DFT results

Sn₃GeTe₄ (space group #160)
functional: DFT-PBEsol
lattice constant a: 8.783 Å
lattice constant c: 10.85 Å

TaMoCo₆ (space group #187)
functional: DFT (LDA)
density of states within about 0.4 eV of the Fermi level: 0.973 states/eV per atom

MoCrC₂ (space group #164)
functional: PBE+D2
density of states within about 0.2 eV of the Fermi level: 0.449 states/eV per atom
mean Fermi velocity: 2.928 10⁵ m/s

NbMoSe₃S (space group #156)
functional: r2SCAN+rVV10
calculated band gap: 0.0 eV

In (space group I4/mmm), (001) surface, 20.2 Å film
functional: vdW-DF-cx
remark: doubtful: it includes the strain energy of another functional's geometry
surface energy: 0.6 J/m2
experimental value: In (I4/mmm): mean surface energy 0.63 J/m² (generally measured just below the melting point)

Sn4Te5SSe2, sheet
functional: DFT-PBE
density of states within about 0.4 eV of the Fermi level: 0.299 states/eV per atom

LaCu2InO4 (space group C2/m), (010) surface, 5.5 Å film
functional: DFT-PBE
calculated smallest direct gap: 1.023 eV

SnSiO₄ (space group #113), neutral missing O atom (VO) (3-fold site), 24-atom host supercell, chemical potentials taken from the elemental phases
functional: DFT-PBEsol
formation energy: 4.3 eV